DFT results

Compound; Space group; Method; Result
SnGe₃Pb₆; Imm2; DFT-PBEsol; electronic density of states near the Fermi level (within about 0.2 eV) 0.210 states/eV per atom
Mn-Co-Al-Ga compound MnCo₂Al₂Ga₂; Fmm2; PET-OMat-S (machine-learned potential); cell volume per atom 13 Å³/atom